DFT results

When Au₂CuSn₃ (space group P3̄m1) (uniaxial [0001] strain of +0.75%) is calculated with DFT-PBE, the density of states within about 0.4 eV of the Fermi level is 0.342 states/eV per atom.

We ran DFT-PBEsol on Ti2Hf3Nb2C7 (space group Imm2) (at 5 GPa) and found that its density of states within about 0.4 eV of the Fermi level is 0.242 states/eV per atom.

When Hf₈Al₂C₃N₃ (space group P3m1) is calculated with SCAN, the density of states within about 0.4 eV of the Fermi level is 0.301 states/eV per atom.

When Ag₅CuSn₆ (space group P3̄m1) (-0.5% biaxial strain parallel to (0001)) is calculated with DFT (LDA), the density of states within about 0.4 eV of the Fermi level is 0.335 states/eV per atom and the mean in-plane stress, positive in tension is -0.811 GPa.

We ran LDA (VWN) on Cd₂SeS (space group P4/mmm) (remark: doubtful) and found that its density of states within about 0.4 eV of the Fermi level is 0.154 states/eV per atom.

We ran DFT-r2SCAN on Co₃NiSiGe (space group Pm) and found that its density of states within about 0.4 eV of the Fermi level is 0.578 states/eV per atom, its spin polarisation near the Fermi level is -33.30 % and its largest spin moment on one atom is 1.245 μB.

We ran DFT-PBEsol on Be₁₂Ta (space group I4/mmm) and found that its density of states within about 0.4 eV of the Fermi level is 0.191 states/eV per atom.

We ran RPBE on ZrTi₃Si₈ (space group C222) (+0.5% biaxial strain parallel to (001)) and found that its density of states within about 0.4 eV of the Fermi level is 0.361 states/eV per atom.